Crystal & Case & Method & Remark & IR band intensity per simulation cell (electric field along the surface normal) [km/mol] \\
\hline
α-cristobalite SiO$_2$(101) surface with 4.9 single silanol groups per nm² & band of the O-H stretch of weakly hydrogen-bonded OH bonded to Si (the lower in wavenumber of 2 such; one mode per cell) at the reacting site before the step O-HfBr3* + H → O-HfBr2* + HBr (earlier: HfBr4 binds at O-H and loses Br as HBr), 1.6 nm² cell & rev-vdW-DF2 & not checked against measurements & 120 \\